Calculated properties

With HSE06, we obtain for Sb$_2$OSe$_2$ (C2/m) an electronic contribution to the dielectric constant of 9.64, a n of 3.11, a birefringence Δn of 0.667, a reflectivity below the band gap of 0.263 and an α$_e$ of 21.2 Å³ per formula unit.
With r²SCAN, we obtain for Cu$_2$Al$_2$Se$_3$S (C2) an electronic contribution to the dielectric constant of 6.71, an ε$_{ion}$ of 1.95, a n of 2.59, a birefringence Δn of 0.035, a reflectivity below the band gap of 0.196 and an α$_e$ of 26.0 Å³ per formula unit.
Calculations on Lu$_2$Mo$_3$O$_{12}$ (Pbcn) with r²SCAN yield an electronic contribution to the dielectric constant of 2.91, an ε$_{ion}$ of 4.13, a n of 1.71, a birefringence Δn of 0.025, a reflectivity below the band gap of 0.068 and an α$_e$ of 31.5 Å³ per formula unit.
Calculations on Cu$_3$VSeS$_3$ (R3m) with r²SCAN yield an electronic contribution to the dielectric constant of 7.07, an ε$_{ion}$ of 0.37, a n of 2.66, a birefringence Δn of 0.015, a reflectivity below the band gap of 0.206 and an α$_e$ of 25.5 Å³ per formula unit.
With r2SCAN and r2SCAN+rVV10, we obtain for Ag$_2$In$_2$SiSe$_6$ (Cc) an electronic contribution to the dielectric constant of 7.28, an ε$_{ion}$ of 3.81, a n of 2.70, a birefringence Δn of 0.107, a reflectivity below the band gap of 0.211 and an α$_e$ of 45.6 Å³ per formula unit.
Calculations on Sr$_2$Cu$_2$TeSeF$_2$ (P4mm) with r²SCAN yield an electronic contribution to the dielectric constant of 5.69, an ε$_{ion}$ of 6.79, a n of 2.39, a birefringence Δn of 0.418, a reflectivity below the band gap of 0.168 and an α$_e$ of 22.6 Å³ per formula unit.
Calculations on langasite-type La$_3$Ga$_5$SnO$_{14}$ with r²SCAN (remark: has imaginary modes) yield an electronic contribution to the dielectric constant of 3.80, a n of 1.95, a birefringence Δn of 0.014, a reflectivity below the band gap of 0.104, an α$_e$ of 35.3 Å³ per formula unit and a highest longitudinal-optic (LO) polar mode frequency of 749 cm^-1.
Calculations on Sr3Fe2MoO9 (C2/m) with r2SCAN+U and PBEsol+U yield an electronic contribution to the dielectric constant of 6.50, an ε$_{ion}$ of 43.2, a n of 2.55, a birefringence Δn of 0.035, a reflectivity below the band gap of 0.191 and an α$_e$ of 28.4 Å³ per formula unit.
Calculations on NaCaIrH$_6$ (F-43m) with r²SCAN yield an electronic contribution to the dielectric constant of 3.66, an ε$_{ion}$ of 4.50, a n of 1.91, a birefringence Δn of 0.000, a reflectivity below the band gap of 0.098 and an α$_e$ of 10.4 Å³ per formula unit.
Calculations on Cu3In2(PO4)4 (P21/c) with HSE06 yield an electronic contribution to the dielectric constant of 3.04, a n of 1.74, a birefringence Δn of 0.057, a reflectivity below the band gap of 0.074 and an α$_e$ of 28.7 Å³ per formula unit.
With r²SCAN, we obtain for Si(CN$_2$)$_2$ (Pn-3m) (remark: has imaginary modes) an electronic contribution to the dielectric constant of 2.47, a n of 1.57, a birefringence Δn of 0.000, a reflectivity below the band gap of 0.050, an α$_e$ of 11.5 Å³ per formula unit and a highest longitudinal-optic (LO) polar mode frequency of 2406 cm^-1.
With r2SCAN and r2SCAN+rVV10, we obtain for tetragonal TlS (I4/mcm) an electronic contribution to the dielectric constant of 8.52, a n of 2.92, a birefringence Δn of 0.310, a reflectivity below the band gap of 0.240, an α$_e$ of 8.81 Å³ per formula unit and a highest longitudinal-optic (LO) polar mode frequency of 274 cm^-1.